DFT results

Formula; Space group; System; Theory; Remark; M_tot per cell [Bohr magnetons]; Largest single-site spin moment (m_max) [Bohr magnetons]
spinel CdAl2S4; Fd-3m; As substituting for S, 6.25% As; LDA; doubtful; 0.333; 0.185